crystal & space group & case & functional & remark & cell spin magnetic moment [Bohr magnetons] & maximum spin magnetic moment on a single atom [Bohr magnetons] \\
\hline
Ba2 Mn1 O3 & C2/c, monoclinic & N atom occupying an O lattice site (site 2 of 4), 1 in 12 & GGA-PBEsol & not the ground state & 19 & 3.766 \\